Simulation summary

| Crystal | System | Theory | Remark | Result |
|---|---|---|---|---|
| polar orthorhombic (Pca21) HfO2 with La on 3.12% of the cation sites, Gd on 3.12% of the cation sites and compensating vacancies on 1.56% of the O sites | stress-free, one quasi-random Hf30LaGdO63 cell, lowest unconstrained path found for polarization reversal in 32 formula units | r²SCAN+rVV10 | 4f levels left out | V_TS per cation 33.29 Å³; calculated band-gap energy (at the transition state) 4.13 eV |
| amorphous InGaZnO4 | O atom (of a hydroxyl; neighbours Ga at 1.84 Å (which has 5 O), Zn at 2.00 Å (5 O); H at 0.995 Å; 1.0 Å from the defect) at interstitial H (charge -1; as a hydroxyl; nearest metals Zn at 2.3 Å, Ga at 2.5 Å, Zn at 2.8 Å, Ga at 2.9 Å and Ga at 3.2 Å) | HSE06 ΔSCF on r²SCAN geometries | a learned potential made the glass; it may ionize in a larger cell; metals trap two of the electrons, and in HSE06 such forms are almost never as stable as charge +1; includes a lasting rearrangement of the glass; without the cell's charged background, about 0.2 eV higher per unit of positive charge | O 1s core-level binding energy shift relative to the O average in the defect-free film 1.18 eV |
| a-Al2O3 with a surface OH coverage of 7.2 per nm² | reaction O-H* + WF6 → O-WF5* + HF, 1.11 nm² cell, gas at 10 Pa | transition-state theory on optB88-vdW//r²SCAN+rVV10 | r2SCAN+rVV10 missed its lab check on sticking probabilities; a higher saddle may lie on the way; one patch of a glass that a learned potential made; other bonds change too; the slab has a lower form | log k_b (base 10, backward reaction, s⁻¹) at 250 °C 7.7; log10 of the reactive sticking coefficient at 250 °C -0.1 |
| B2H6 on 1 ML H-capped Si(111) (one H atop each top Si) | coverage 0.87 per nm², intact | r²SCAN+rVV10 | not checked against measurements | adsorption energy E_ads (negative = exothermic) -0.15 eV |
| a-Ta2O5 with a surface OH coverage of 4.7 per nm² | reaction O-H* + HfCp(NMe2)3 → O-Hf(C5H5)(NMe2)2* + HNMe2 (HfCp(NMe2)3 = (cyclopentadienyl)tris(dimethylamido)hafnium), 1.27 nm² cell | r²SCAN+rVV10 | not checked against measurements; one patch of a glass that a learned potential made; the slab has a lower form | adsorbed-product state energy with respect to the isolated reactants -2.77 eV; ΔE_r for non-interacting reactants going to non-interacting products -1.79 eV; net reaction energy with reactants and products at infinite separation and the surface annealed -1.93 eV; desorption energy of the gaseous by-product 0.98 eV |
| amorphous In-Ga-Zn oxide (In:Ga:Zn = 3:1:1) | O atom (bonded to 3 In and 1 Zn; 3.69 Å from the defect) at an O vacancy holding one H (charge -1; as H on metal; the missing O was bonded to 2 In and 1 Zn; nearest metals In at 1.6 Å, In at 2.1 Å, In at 2.2 Å, Zn at 2.6 Å and Zn at 3.1 Å) | LAK on r²SCAN geometries | such values missed their lab check; a learned potential made the glass; it may ionize in a larger cell; metals trap two of the electrons, and in HSE06 such forms are almost never as stable as charge +1 | ¹⁷O quadrupolar coupling constant C_Q 2.80 MHz |
| *HCOOH → *CHOH + *O on Ir(111) predosed with fluorine to 11.6 atoms nm⁻² | 1.03 nm² cell | harmonic transition-state theory on RPBE//rev-vdW-DF2 | - | log10 k_f(200 °C) in s⁻¹ -9.0; log10 k_f(300 °C) in s⁻¹ -5.3; log10 k_f(400 °C) in s⁻¹ -2.6; 300 °C reverse rate constant per site at unit coverages, log10(k/s⁻¹) 0.3 |
| an isolated pair of neutral Ne and Ag atoms | lowest electronic state found, spin-unrestricted | scalar-relativistic r²SCAN | - | ⟨S²⟩ value at R = 0.2 Å 3.75; ⟨S²⟩ value at R = 0.25 Å 3.75; ⟨S²⟩ value at R = 0.3 Å 3.75; ⟨S²⟩ value at R = 0.35 Å 3.75; ⟨S²⟩ value at R = 0.4 Å 0.76; ⟨S²⟩ value at R = 0.45 Å 0.76 |